Computed values

At the rev-vdW-DF2 level, SiHF₂(a) → SiHF(a) + F(a) on the Si-terminated (110) face of Mo₅Si₃ (remark: this method missed its lab check) shows an activation energy from the adsorbed reactant of 1.09 eV.

At the r²SCAN with a full core hole level, an O atom (neighbours In at 2.08 Å (which has 4 O), In at 2.11 Å (5 O), In at 2.17 Å (6 O)) in non-crystalline In₂O₃ (defect-free, quenched sample 7, 1 eV broadening, energy scale calibrated to ZnO's measured peak) (remark: such values missed their lab check; a learned potential made the glass) shows an O K-edge XANES onset energy at σ = 0.25 Mb of 531.03 eV, an O K-edge XAS centroid (528–548 eV) of 537.81 eV, an energy of the 1st of 3 peaks in the oxygen K-edge X-ray absorption spectrum of 533.1 eV, an O K-edge XAS peak position (peak 2 of 3) of 537.6 eV and an O K-edge XAS peak energy E_peak (3rd of 3) of 546.4 eV.

At the r²SCAN level, an O atom (bonded to 1 In and 3 Zn; 3.92 Å from the defect) at interstitial H (charge -1; as a hydroxyl; nearest metals Zn at 2.5 Å, Zn at 2.7 Å, In at 2.8 Å, In at 2.8 Å and In at 2.9 Å) in amorphous In-Zn-O with In:Zn = 5:1 (remark: such values missed their lab check; a learned potential made the glass; it may ionize in a larger cell; metals trap two of the electrons, and in HSE06 such forms are almost never as stable as charge +1) shows a ¹⁷O quadrupolar coupling constant C_Q of 2.74 MHz and an EFG tensor asymmetry of 0.86.

According to DD-PBE0 on HSE06 geometries, Ti at the Hf position complexed with the O vacancy (Ti_Hf–V_O) in hafnon (HfSiO₄) (charge -1, spin 1/2, about Cs symmetry, nucleus: O with 1 Si at 1.61 Å, 1 Ti at 2.11 Å and 1 Hf at 2.20 Å, 2.11 Å from the atom with the most spin) has a ¹⁷O isotropic hyperfine coupling constant of 4.92 MHz, a uniaxial hyperfine constant b of the oxygen-17 nucleus (A∥ = a + 2b) of -1.72 MHz, a ¹⁷O quadrupole coupling constant of 3.09 MHz and a Voronoi spin population of the atom of 0.016 electrons.

At the ωB97M-V/SMD//B3LYP-D4 with no outer waters level, the binding of C₃H₂O₄²⁻ to [Hg(C₃H₃O₄)(OH)(H₂O)₂] in water to give [Hg(C₃H₂O₄)₂(H₂O)]²⁻ and 2 H₂O (ligand, in any protonation state: malonate) (remark: this method missed its lab check; the method's mean absolute error on like measurements is 9.3 log units) shows a log10 K_assoc at T = 25 °C of 8.1 and a ΔG°_rxn(25 °C) of -46.0 kJ/mol.

According to rev-vdW-DF2, the reaction TiBr4* → TiBr3* + Br* on Al-terminated γ-TiAl(110) precovered with 3.7 CH3CH(CH2)CH3 per nm² (1.37 nm² cell) (remark: this method missed its lab check on clean surfaces' barriers; the surface itself rearranges; the program warned about an electronic state; an adsorbed state may be short-lived; the layer rearranges into a higher form than its reference, and a lower one may exist; may include a further rebuilding of the surface; getting through the layer probably has a higher barrier; no saddle, as the path falls straight to the products) has a forward barrier on the proposed reaction coordinate, measured from the adsorbed reactant of 0.02 eV.

According to optB86b-vdW on r²SCAN geometries, vacancy-mediated Mn diffusion in orthorhombic ZrSi₂ [Cmcm, No. 63] (on Zr's site, paired with a vacancy of Zr, axes c < a < b) (remark: the same calculation in r2SCAN missed its lab check) has an activation energy for diffusion with a frozen-in vacancy concentration of 3.68 eV.

According to r²SCAN ΔSCF on r²SCAN+rVV10 geometries, a C atom (in C4H13N2OTi; bonded to 3 H and N; one of 4 alike) of the adsorbed product of the step O-Ti(NMe2)3* + H2O → O-Ti(NMe2)2(OH)* + HNMe2 (earlier: Ti(NMe2)4 binds at O-H and loses NMe2 as HNMe2) on (0001)-oriented hexagonal La₂O₃ with a hydroxylated surface carrying 10.0 OH sites per nm² (coverage 0.83 per nm²) (remark: not checked against measurements; one of several forms of this termination; the surface is metastable, as it has a lower form; the product may have lower forms; a little less sure, as it converged slowly) has a ΔBE(C 1s) referenced to C with 3 H neighbors and one N neighbor in gaseous Ti(NMe2)4, 8-atom average of -1.39 eV and a final-state (screening) part of the C 1s shift (relative to C bonded to 3 H and N in gaseous Ti(NMe2)4, a mean over 8 such atoms) of -0.76 eV.